{"formula": "ZrMoWO₈", "sg": "P3m1, No. 156", "xc": "DFT (LDA)", "remark": "doubtful: it includes the strain energy of another functional's geometry", "excess enthalpy over a mechanical mixture of P3̄m1 ZrMo₂O₈ and P3̄m1 ZrW₂O₈ [meV/atom]": 0.606}